Simulation summary

We ran WC on trigonal AlGaInP<sub>3</sub> (space group P3m1) and found that its m<sub>h</sub>* (harmonic average over directions) is 0.236 mₑ. When monoclinic CsI<sub>6</sub>Li<sub>4</sub>Rb (space group C2/m) is calculated with r2SCAN, the m<sub>h</sub>* (harmonic average over directions) is 0.791 mₑ. When a two-dimensional crystal of MoSeTe is calculated with PBE (remark: doubtful), the m<sub>h</sub>* (harmonic average over directions) is 0.810 mₑ. We ran LDA on a two-dimensional crystal of monoclinic HfSSe (space group P2/m) (3 ML) and found that its m<sub>h</sub>* (harmonic average over directions) is 0.176 mₑ. We ran r2SCAN on Y3NbO7 (space group Cmcm) and found that its m<sub>h</sub>* (harmonic average over directions) is 1.843 mₑ. When monoclinic AlGa<sub>4</sub>InN<sub>6</sub> (space group Cm) is calculated with PBE, the m<sub>h</sub>* (harmonic average over directions) is 0.432 mₑ and the E<sub>mix</sub> (ref. InGa<sub>2</sub>N<sub>3</sub> and AlGa<sub>2</sub>N<sub>3</sub>, both Cmc21) is 15.81 meV/atom. We ran vdW-DF on a sheet of InGaS2 (space group R3m) (3 layers) and found that its m<sub>h</sub>* (harmonic average over directions) is 3.225 mₑ. We ran PBE+D3(BJ) on triclinic Al<sub>6</sub>As<sub>8</sub>GaIn (space group P1) and found that its m<sub>h</sub>* (harmonic average over directions) is 0.196 mₑ. We ran PBE+D3(BJ) on a sheet of CdI2 (space group R3m) (3 layers) and found that its m<sub>h</sub>* (harmonic average over directions) is 0.600 mₑ. We ran PBE+D3(BJ) on a two-dimensional crystal of monoclinic Mo<sub>2</sub>SSe<sub>3</sub> (space group Cm) (layer count 1) and found that its m<sub>h</sub>* (harmonic average over directions) is 0.655 mₑ. When a two-dimensional crystal of MoO<sub>3</sub>-II (layer count 1) is calculated with PBEsol, the m<sub>h</sub>* (harmonic average over directions) is 1.189 mₑ. When tetragonal O<sub>4</sub>SiZr (space group I4<sub>1</sub>/amd) is calculated with PBE, the m<sub>h</sub>* (harmonic average over directions) is 2.416 mₑ. When SnWO5 (space group Pmc21) is calculated with r2SCAN+SOC, the m<sub>h</sub>* (harmonic average over directions) is 4.703 mₑ. We ran PBEsol on Mg4AsBr5 (space group P-62m) and found that its m<sub>h</sub>* (harmonic average over directions) is 1.546 mₑ, its shear modulus (VRH average) is 9.20 GPa, its modulus of elasticity (Hill average) is 24.96 GPa, its elastic modulus C<sub>11</sub> is 38.07 GPa, its elastic modulus C<sub>12</sub> is 32.38 GPa and its elastic modulus C<sub>13</sub> is 11.99 GPa. When Bi3SbSn4O14 (space group R-3m) is calculated with BLYP, the m<sub>h</sub>* (harmonic average over directions) is 4.259 mₑ. When Mg3CdHg5Zn3S12 (space group P31m) is calculated with LDA, the m<sub>h</sub>* (harmonic average over directions) is 0.303 mₑ. When HfSn2SiO8 (space group P-1) is calculated with PBEsol, the m<sub>h</sub>* (harmonic average over directions) is 2.961 mₑ. When AgSbBr4 (space group P2/m) is calculated with LDA (remark: doubtful), the m<sub>h</sub>* (harmonic average over directions) is 1.367 mₑ. We ran LDA on tetragonal Al<sub>2</sub>As<sub>2</sub>InP (space group I-4m2) and found that its m<sub>h</sub>* (harmonic average over directions) is 0.190 mₑ. When triclinic BCs<sub>4</sub>Ga<sub>3</sub>Se<sub>12</sub> (space group P1) is calculated with PBE, the m<sub>h</sub>* (harmonic average over directions) is 1.932 mₑ and the E<sub>mix</sub> (ref. CsBSe<sub>3</sub> and CsGaSe<sub>3</sub>, both P21/c) is 3.287 meV/atom. We ran r2SCAN+D3(BJ) on MgCd2Cl6 (space group P-31m) (remark: doubtful) and found that its m<sub>h</sub>* (harmonic average over directions) is 1.437 mₑ. We ran PBE on tetragonal BaIn<sub>2</sub>O<sub>12</sub>Sr<sub>3</sub>Ta<sub>2</sub> (space group I4mm) (remark: doubtful) and found that its m<sub>h</sub>* (harmonic average over directions) is 0.667 mₑ. We ran LDA on monoclinic Al<sub>2</sub>GaLi<sub>3</sub>O<sub>6</sub> (space group C2/m) and found that its m<sub>h</sub>* (harmonic average over directions) is 1.294 mₑ. When CaMg2WO6 (space group P21/c) is calculated with PBEsol (remark: doubtful), the m<sub>h</sub>* (harmonic average over directions) is 2.466 mₑ.